Computed values

optB88-vdW//rev-vdW-DF2 run on loss of one H atom from adsorbed CH₃C to the Co/Si-terminated CoSi₂(110) surface, leaving CH₂C* and H* (remark: not checked against measurements) finished: energy change of the surface reaction, each species adsorbed on its own = 0.48 eV